compound  space group  system  functional  remark  result
Na4Mn4PAs3  Pmm2  spins alternating (100) planes  DFT (PBEsol)  -  density 4.247 g cm⁻³; mean distance to the closest neighbouring atom 2.613 angstrom
ordered LiCl0.5Br0.5  R-3m  -  HSE06@PBE  -  computed Eg 6.12 eV
Fe3CoPt3Ni5  Pmm2  -  EAM (force field)  -  V/N 11.7 Å^3/atom
Ta3NbC3Si  Immm  -  PW91  -  density of states within about 0.2 eV of the Fermi energy 0.444 states/eV per atom
PbCuTe2  P4/mmm  -  DFT (PBE)  doubtful  density of states within about 0.2 eV of the Fermi energy 0.626 states/eV per atom; Fermi-surface average of vF 5.237 10⁵ m/s
GeAsSe  -  sheet, biaxially strained in plane by +3%  HSE06+D3(BJ)  -  computed Eg 2.50 eV
InF3  Pm-3m  -2% biaxial strain parallel to (110)  DFT (PBE)  -  me* 0.41 m_0
Ta2NbMoCo8  P3m1  ε_[0001] = +1.6%, uniaxial  DFT (PBEsol)  -  net magnetic moment μ 0.43 μB/atom